Computed values

Crystal & Symmetry & System & Method & Remark & Result \\
\hline
1T-HfS$_{2}$ & - & Re substituting for Hf & DD-RSH-CAM & - & highest stable charge q 0.00 e; minimum stable charge state -1 e \\
amorphous Ga-Zn oxide (Ga:Zn = 5:1) & - & Ga atom (bonded to 5 O; to 4 O without the defect; 3.37 Å from the defect) at interstitial H (charge -1; as a hydroxyl; nearest metals Ga at 2.5 Å, Ga at 2.5 Å, Ga at 2.5 Å, Zn at 2.6 Å and Ga at 3.2 Å) & r²SCAN & such values missed their lab check; a learned potential made the glass; metals trap two of the electrons & ⁷¹Ga quadrupole coupling C_Q (eQV_zz/h) -21.0 MHz; quadrupolar asymmetry 0.64 \\
monoclinic Ga$_{2}$O$_{3}$ & - & Li substituting for Ga adjacent to Ti substituting for Ga, global-minimum configuration found for each charge state & DD-r2SCAN & its two charges lie on unlike sites or axes; not checked against measurements & acceptor ionization energy (0/−) 1.96 eV; pressure coefficient of ε(0/-1) − E$_{V}$ 5 meV/GPa; pressure dependence of the (0/-1) level depth below E$_{C}$, d(E$_{C}$ − E$_{T}$)/dP 40 meV/GPa \\
bare monoclinic HfO2(-111) & - & one impact of a neutral 50 eV Xe atom, incident along the normal, aimed at a point 0.1 Å from the highest Hf atom, on a line that passes 1.69 Å from O at the top and 0.10 Å from Hf 0.9 Å below the top, slab at 0 K, depths below the host's highest atom, negative above it & r2SCAN molecular dynamics & one trajectory, not a mean & E$_{k}$(slab) after 1.3 fs 0.00 eV; E$_{k}$(slab) after 8.9 fs 0.00 eV; E$_{k}$(slab) after 16.5 fs 0.00 eV; E$_{k}$(slab) after 24.1 fs 0.04 eV; E$_{k}$(slab) after 31.9 fs 0.38 eV; E$_{k}$(slab) after 41.3 fs 9.90 eV \\
AlSb & F-43m & Mn on Al's site, charge -1, 5 unpaired electrons, no free-carrier scattering, 1e20 defects/cm³ & r2SCAN + T-matrix and Boltzmann transport & this method missed its lab check on dopants that give free carriers; leaves out scattering by the defect's spin or reorientation & lattice thermal conductivity at 300 K with defect scattering from the mass difference only 54.8 W m-1 K-1 \\
hexagonal Co & P6$_{3}$/mmc, No. 194 & suspended (11$\bar{2}$0)-oriented film, 1.84 nm in thickness,, 15-atomic-layer-thick film & r2SCAN on rescaled PBEsol geometries & this method missed its lab check on elements' work functions & electron work function 4.50 eV \\
wurtzite GaN & - & In substituting for Ga adjacent to a N interstitial, net spin moment: 1 μB for charge 0, 0 μB for charge -1 & r2SCAN + one-dimensional multiphonon theory with HSE06 coupling & the pair isn't bound at some charges; other routes probably dominate; such values missed their lab check badly, and real capture can be far faster & σ$_{p}$ (direct multiphonon, 300 K, q = -1) 2.6e-20 cm² \\
bilayer of PtSSe (S-Pt-Se from the bottom) in AbC CaB stacking & - & sites labeled bottom to top, uppercase for anions and lowercase for cations & optB86b-vdW & not checked against measurements; sensitive to the choice of valence shells & E$_{rel}$ (reference: AbC AbC stacking) 132.80 meV per unit cell; van der Waals gap (distance between facing atomic planes) 3.641 angstrom \\
interstitial H in a non-crystalline Al-Sn-Zn mixed oxide (Al:Sn:Zn = 1:2:4 by moles of metal) & - & averaged across sites, E$_{F}$ at the CBM, relative to half the H$_{2}$ energy & HISS & a learned potential made the glass; not checked against measurements & energy of formation for charge state +1 -0.20 eV; E$_{f}$ (q = -1, hydride only at q = -1) 0.36 eV \\
NiAl & Pm-3m & K migration by the vacancy mechanism, on Al's site, paired with a vacancy of Al & optB86b-vdW on r2SCAN geometries & not checked against measurements; activation energies built on it missed their lab check & E$_{m}$ (3D) 2.32 eV; highest saddle-point energy for solute jumps, relative to the most stable solute–vacancy pair 2.32 eV \\
bixbyite In$_{2}$O$_{3}$ & Ia$\bar{3}$, No. 206 & Hf substituting for In adjacent to Zn substituting for In, charge +1, spin 1/2, on the In site with 6 O at a mean 2.19 Å and the In site with 6 O at a mean 2.19 Å, about C1 symmetry, nucleus: In with 6 O at 2.12 to 2.26 Å, 2.26 Å from the atom with the most spin & DD-PBE0 on HSE06 geometries & a lower, rearranged state exists; the isotropic part lacks core polarization & isotropic hyperfine coupling constant a$_{iso}$ for ¹¹⁵In -71.3 MHz; anisotropic ¹¹⁵In hyperfine interaction constant b (A∥ = a + 2b) -0.97 MHz \\
TS3 (aqueous Ge–Si cleavage by HF$_{2}$⁻, Ge(OH)F$_{2}$-SiH$_{3}$ cluster model of SiGe) & - & 3 further explicit waters, etchant at 1 mol/L, associative path; at this point: Ge-Si breaks and H transfer & ωB97M-V/SMD//B3LYP-D4 & - & Ge–Si(leaving group) Wiberg bond index 0.18; q$_{IAO}$(central Ge) 1.82 e; IAO-derived partial atomic charge on the Si being displaced -0.01 e \\